DFT results

Calculations on the V_{Ti}[0] defect (site 1 of 4) in NbTi2CN2 [Amm2, no. 38] (cell size N_atoms = 24) with r2SCAN meta-GGA yield a density of states within about 0.4 eV of the Fermi level of 0.321 states/eV per atom.
Calculations on the Zn_{Ag} defect in Ti2Ag intermetallic [I4/mmm, no. 139] (1 out of 9) with DFT (PBEsol) yield a density of states within about 0.4 eV of the Fermi level of 0.804 states/eV per atom.
With DFT-LDA, we obtain for the V_{Si}[0] defect (site 1 of 5) in CSi5 [P3m1, no. 156] (cell size N_atoms = 24) (remark: doubtful) a density of states within about 0.4 eV of the Fermi level of 0.244 states/eV per atom.
With PW91, we obtain for the V_{Li}[0] defect in Li2MgPb intermetallic [Fm-3m, no. 225] (cell size N_atoms = 32) (remark: doubtful) a density of states within about 0.4 eV of the Fermi level of 0.253 states/eV per atom.